First-principles data

Formula; Space group; Theory; Ratio of the highest to the intermediate plasma energy ħω_p
Cs3Pt2Ge2Br; Cmcm, orthorhombic; r²SCAN+rVV10; 8.2